Sc4Au2ZnAl in R-3m | DFT-PBEsol | volume per atom 18.8 Å³/atom